Task: estimate the DFT (PBEsol) result for monoclinic N₃Na.
Answer: computed E_g^dir 4.341 eV